Computed values

Ta<sub>4</sub>VTi<sub>5</sub> in P4/mmm, no. 123 was studied in MACE-MPA-0 (machine-learned potential), where its VRH shear modulus G equals 20.80 GPa, its VRH Young's modulus equals 59.35 GPa, its elastic stiffness constant C<sub>11</sub> equals 146.0 GPa, its elastic stiffness constant C<sub>12</sub> equals 137.4 GPa, its elastic stiffness constant C<sub>13</sub> equals 116.5 GPa and its elastic stiffness constant C<sub>33</sub> equals 178.3 GPa. Pt3Co2 in Cmmm was studied in PET-OMat-S (machine-learned potential), where its VRH shear modulus G equals 77.61 GPa, its VRH Young's modulus equals 206.9 GPa, its Poisson's ratio (Hill) equals 0.333, its longitudinal sound velocity v<sub>l</sub> (polycrystalline) equals 4.303 km/s, its aggregate shear-wave velocity V<sub>S</sub> equals 2.154 km/s and its elastic Debye temperature θ<sub>D</sub> equals 298.7 K. MgHg<sub>4</sub>S<sub>3</sub>Se<sub>2</sub> in R3m, no. 160 was studied in DFT-r2SCAN, where its VRH shear modulus G equals 14.94 GPa, its VRH Young's modulus equals 41.06 GPa, its elastic stiffness constant C<sub>11</sub> equals 79.18 GPa, its elastic stiffness constant C<sub>12</sub> equals 43.90 GPa, its elastic stiffness constant C<sub>13</sub> equals 39.51 GPa and its elastic stiffness constant C<sub>33</sub> equals 86.69 GPa. Within PET-OMat-S (machine-learned potential), V<sub>3</sub>Mn<sub>4</sub>Si in R-3m, no. 166 is found to have a VRH shear modulus G of 120.2 GPa, a VRH Young's modulus of 302.6 GPa, an elastic stiffness constant C<sub>11</sub> of 367.7 GPa, an elastic stiffness constant C<sub>12</sub> of 129.4 GPa, an elastic stiffness constant C<sub>13</sub> of 135.0 GPa and an elastic stiffness constant C<sub>33</sub> of 346.6 GPa. C<sub>6</sub>H<sub>5</sub>ClN<sub>2</sub> in P-1, no. 2 was studied in rVV10, where its VRH shear modulus G equals 4.20 GPa, its VRH Young's modulus equals 11.55 GPa and its Poisson's ratio (Hill) equals 0.376. Within MACE-MPA-0 (machine-learned potential), Au<sub>2</sub>ZnIn<sub>3</sub> in Pn-3m, no. 224 (on the lattice of Au2Al3Zn) is found to have a VRH shear modulus G of 12.96 GPa, a VRH Young's modulus of 38.09 GPa, an elastic stiffness constant C<sub>11</sub> of 230.6 GPa, an elastic stiffness constant C<sub>12</sub> of 198.8 GPa, an elastic stiffness constant C<sub>44</sub> of 11.30 GPa and a Poisson's ratio (Hill) of 0.470. Within DFT (LDA), Sr<sub>2</sub>Se<sub>3</sub> in P-1, no. 2 is found to have a VRH shear modulus G of 17.86 GPa, a VRH Young's modulus of 47.42 GPa, a Poisson's ratio (Hill) of 0.328, a longitudinal sound velocity v<sub>l</sub> (polycrystalline) of 3.772 km/s and an aggregate shear-wave velocity V<sub>S</sub> of 1.910 km/s. MnNi5Zn6 in Immm was studied in SevenNet-0 (machine-learned potential), where its VRH shear modulus G equals 28.69 GPa, its VRH Young's modulus equals 80.33 GPa, its Poisson's ratio (Hill) equals 0.400, its longitudinal sound velocity v<sub>l</sub> (polycrystalline) equals 4.553 km/s, its aggregate shear-wave velocity V<sub>S</sub> equals 1.859 km/s and its elastic Debye temperature θ<sub>D</sub> equals 271.1 K. Within DFT-r2SCAN, 4H-Ge is found to have a VRH shear modulus G of 54.70 GPa, a VRH Young's modulus of 132.5 GPa, an elastic stiffness constant C<sub>11</sub> of 152.4 GPa, an elastic stiffness constant C<sub>12</sub> of 39.43 GPa and an elastic stiffness constant C<sub>13</sub> of 31.42 GPa. When Ge (Fd-3m) is measured, the shear modulus is 54.6 GPa and the Young's modulus is 141 GPa (orientation average). Within PET-OMAD-S (machine-learned potential), InTeS in P2<sub>1</sub>/c, no. 14 (remark: doubtful: it relaxed to a cell whose proportions differ from the given one's by over 8%) is found to have a VRH shear modulus G of 17.16 GPa, a VRH Young's modulus of 44.68 GPa, a Poisson's ratio (Hill) of 0.302, a longitudinal sound velocity v<sub>l</sub> (polycrystalline) of 3.256 km/s, an aggregate shear-wave velocity V<sub>S</sub> of 1.734 km/s and an elastic Debye temperature θ<sub>D</sub> of 193.2 K. Within DFT-HSE06, TiPt<sub>2</sub>Al in P4/mmm, no. 123 (remark: doubtful: differences from other cells or methods may come from unequal k-meshes, smearings or other settings) is found to have a VRH shear modulus G of 88.48 GPa, a VRH Young's modulus of 233.1 GPa, an elastic stiffness constant C<sub>11</sub> of 325.9 GPa, an elastic stiffness constant C<sub>12</sub> of 127.6 GPa, an elastic stiffness constant C<sub>13</sub> of 176.1 GPa and an elastic stiffness constant C<sub>33</sub> of 301.3 GPa. Within PET-OMAD-S (machine-learned potential), In2GaBAs4 in I-42m is found to have a VRH shear modulus G of 33.98 GPa, a VRH Young's modulus of 87.33 GPa, an elastic stiffness constant C<sub>11</sub> of 96.60 GPa, an elastic stiffness constant C<sub>12</sub> of 53.66 GPa, an elastic stiffness constant C<sub>13</sub> of 51.08 GPa and an elastic stiffness constant C<sub>33</sub> of 104.2 GPa. Within PET-OMat-S (machine-learned potential), Ti2Ag3 in P4/nmm is found to have a VRH shear modulus G of 29.06 GPa, a VRH Young's modulus of 80.16 GPa, a ΔE relative to I4/mmm of -71.98 meV per atom and a Poisson's ratio (Hill) of 0.379. C14 Nb<sub>2</sub>Co<sub>3</sub>Si was studied in PET-OMat-S (machine-learned potential), where its VRH shear modulus G equals 109.3 GPa, its VRH Young's modulus equals 278.1 GPa, its elastic stiffness constant C<sub>11</sub> equals 373.7 GPa, its elastic stiffness constant C<sub>12</sub> equals 113.4 GPa, its elastic stiffness constant C<sub>13</sub> equals 125.7 GPa and its elastic stiffness constant C<sub>33</sub> equals 356.8 GPa. ScS2 in C2/m was studied in DFT-PBEsol, where its VRH shear modulus G equals 38.57 GPa, its VRH Young's modulus equals 100.5 GPa, its Poisson's ratio (Hill) equals 0.302, its longitudinal sound velocity v<sub>l</sub> (polycrystalline) equals 6.537 km/s and its aggregate shear-wave velocity V<sub>S</sub> equals 3.479 km/s. Within SevenNet-l3i5 (machine-learned potential), Co<sub>3</sub>PtNi<sub>2</sub> in P3m1, no. 156 is found to have a VRH shear modulus G of 69.63 GPa, a VRH Young's modulus of 179.2 GPa, an elastic stiffness constant C<sub>11</sub> of 226.1 GPa, an elastic stiffness constant C<sub>12</sub> of 90.24 GPa, an elastic stiffness constant C<sub>13</sub> of 83.32 GPa and an elastic stiffness constant C<sub>33</sub> of 302.1 GPa. Ni<sub>3</sub>Co<sub>2</sub> in C2/c, no. 15 was studied in MACE-MPA-0 (machine-learned potential), where its VRH shear modulus G equals 100.4 GPa, its VRH Young's modulus equals 260.2 GPa, its Poisson's ratio (Hill) equals 0.295, its longitudinal sound velocity v<sub>l</sub> (polycrystalline) equals 6.223 km/s, its aggregate shear-wave velocity V<sub>S</sub> equals 3.353 km/s and its elastic Debye temperature θ<sub>D</sub> equals 502.2 K. Experimentally, Co0.4Ni0.6 (alloy, Fm-3m) has a Young's modulus of 199.07 GPa (film, electrodeposited). Within DFT-HSE06, Cu2TeSe6 in P-31m is found to have a VRH shear modulus G of 17.28 GPa, a VRH Young's modulus of 48.20 GPa, an elastic stiffness constant C<sub>11</sub> of 96.11 GPa, an elastic stiffness constant C<sub>12</sub> of 61.60 GPa, an elastic stiffness constant C<sub>13</sub> of 66.20 GPa and an elastic stiffness constant C<sub>33</sub> of 111.1 GPa. Within r2SCAN+D3(BJ), Hf<sub>3</sub>TiSe<sub>8</sub> in R-3m, no. 166 is found to have a VRH shear modulus G of 18.34 GPa, a VRH Young's modulus of 46.80 GPa, an elastic stiffness constant C<sub>11</sub> of 123.5 GPa, an elastic stiffness constant C<sub>12</sub> of 25.62 GPa and an elastic stiffness constant C<sub>13</sub> of 9.20 GPa. In<sub>8</sub>N<sub>3</sub>As<sub>4</sub>P in P3m1, no. 156 was studied in PET-OMAD-S (machine-learned potential), where its VRH shear modulus G equals 20.27 GPa, its VRH Young's modulus equals 55.44 GPa, its elastic stiffness constant C<sub>11</sub> equals 100.3 GPa, its elastic stiffness constant C<sub>12</sub> equals 52.68 GPa, its elastic stiffness constant C<sub>13</sub> equals 47.31 GPa and its elastic stiffness constant C<sub>33</sub> equals 136.9 GPa. Within MACE-MPA-0 (machine-learned potential), TiNiGe in P4/nmm, no. 129 is found to have a VRH shear modulus G of 52.33 GPa, a VRH Young's modulus of 140.2 GPa, an elastic stiffness constant C<sub>11</sub> of 189.4 GPa, an elastic stiffness constant C<sub>12</sub> of 107.0 GPa, an elastic stiffness constant C<sub>13</sub> of 132.4 GPa and an elastic stiffness constant C<sub>33</sub> of 188.8 GPa. Nb<sub>2</sub>PtSi<sub>2</sub> in Immm, no. 71 was studied in PET-OMat-S (machine-learned potential), where its VRH shear modulus G equals 81.67 GPa, its VRH Young's modulus equals 215.8 GPa, its Poisson's ratio (Hill) equals 0.321, its longitudinal sound velocity v<sub>l</sub> (polycrystalline) equals 5.771 km/s, its aggregate shear-wave velocity V<sub>S</sub> equals 2.964 km/s and its elastic Debye temperature θ<sub>D</sub> equals 395.4 K. VMo7 in P4/mmm was studied in PET-OMat-S (machine-learned potential), where its VRH shear modulus G equals 105.0 GPa, its VRH Young's modulus equals 275.2 GPa, its elastic stiffness constant C<sub>11</sub> equals 376.1 GPa, its elastic stiffness constant C<sub>12</sub> equals 201.1 GPa, its elastic stiffness constant C<sub>13</sub> equals 150.1 GPa and its elastic stiffness constant C<sub>33</sub> equals 428.9 GPa. Within MACE-MPA-0 (machine-learned potential), Fe<sub>2</sub>Au<sub>6</sub>Ag in C2/m, no. 12 is found to have a VRH shear modulus G of 29.71 GPa, a VRH Young's modulus of 82.59 GPa, a Poisson's ratio (Hill) of 0.390, a longitudinal sound velocity v<sub>l</sub> (polycrystalline) of 3.275 km/s, an aggregate shear-wave velocity V<sub>S</sub> of 1.391 km/s and an elastic Debye temperature θ<sub>D</sub> of 182.7 K. Within SevenNet-0+D3(BJ) (machine-learned potential), Cd<sub>4</sub>ZnHgS<sub>6</sub> in P1, no. 1 is found to have a VRH shear modulus G of 14.35 GPa, a VRH Young's modulus of 39.89 GPa, a Poisson's ratio (Hill) of 0.390, a longitudinal sound velocity v<sub>l</sub> (polycrystalline) of 3.924 km/s, an aggregate shear-wave velocity V<sub>S</sub> of 1.669 km/s and an elastic Debye temperature θ<sub>D</sub> of 193.7 K. Within MACE-MPA-0 (machine-learned potential), Zn<sub>2</sub>GaPN<sub>4</sub> in I-4, no. 82 is found to have a VRH shear modulus G of 87.89 GPa, a VRH Young's modulus of 222.7 GPa, an elastic stiffness constant C<sub>11</sub> of 243.8 GPa, an elastic stiffness constant C<sub>12</sub> of 122.0 GPa, an elastic stiffness constant C<sub>13</sub> of 129.7 GPa and an elastic stiffness constant C<sub>33</sub> of 192.6 GPa. Within MACE-MPA-0 (machine-learned potential), Mg<sub>5</sub>Y<sub>3</sub> in I4/mmm, no. 139 is found to have a VRH shear modulus G of 24.40 GPa, a VRH Young's modulus of 61.35 GPa, an elastic stiffness constant C<sub>11</sub> of 83.67 GPa, an elastic stiffness constant C<sub>12</sub> of 6.66 GPa, an elastic stiffness constant C<sub>13</sub> of 35.63 GPa and an elastic stiffness constant C<sub>33</sub> of 56.16 GPa. Within PET-OMat-S (machine-learned potential), Zr<sub>4</sub>IrPdP<sub>2</sub> in Pm, no. 6 is found to have a VRH shear modulus G of 58.04 GPa, a VRH Young's modulus of 153.7 GPa, a Poisson's ratio (Hill) of 0.324, a longitudinal sound velocity v<sub>l</sub> (polycrystalline) of 5.197 km/s, an aggregate shear-wave velocity V<sub>S</sub> of 2.652 km/s and an elastic Debye temperature θ<sub>D</sub> of 336.1 K. Within PET-OMat-S (machine-learned potential), BaMg<sub>2</sub>Pd in Cmcm, no. 63 is found to have a VRH shear modulus G of 18.51 GPa, a VRH Young's modulus of 46.84 GPa, a Poisson's ratio (Hill) of 0.265, a longitudinal sound velocity v<sub>l</sub> (polycrystalline) of 3.642 km/s, an aggregate shear-wave velocity V<sub>S</sub> of 2.058 km/s and an elastic Debye temperature θ<sub>D</sub> of 225.1 K. Li<sub>2</sub>BrI in P4/mmm, no. 123 was studied in DFT (LDA), where its VRH shear modulus G equals 18.56 GPa, its VRH Young's modulus equals 45.80 GPa, its elastic stiffness constant C<sub>11</sub> equals 54.17 GPa, its elastic stiffness constant C<sub>12</sub> equals 15.62 GPa and its elastic stiffness constant C<sub>13</sub> equals 15.74 GPa. Sr2FeAsO6 in I4/m (spins ferromagnetic) was studied in DFT-PBEsol, where its VRH shear modulus G equals 76.66 GPa, its VRH Young's modulus equals 199.7 GPa, its elastic stiffness constant C<sub>11</sub> equals 302.9 GPa, its elastic stiffness constant C<sub>12</sub> equals 78.03 GPa, its elastic stiffness constant C<sub>13</sub> equals 126.5 GPa and its elastic stiffness constant C<sub>33</sub> equals 246.3 GPa. Al4P2AsSb in P3m1 was studied in optPBE-vdW, where its VRH shear modulus G equals 38.28 GPa, its VRH Young's modulus equals 96.32 GPa, its elastic stiffness constant C<sub>11</sub> equals 122.4 GPa, its elastic stiffness constant C<sub>12</sub> equals 42.60 GPa and its elastic stiffness constant C<sub>13</sub> equals 30.66 GPa.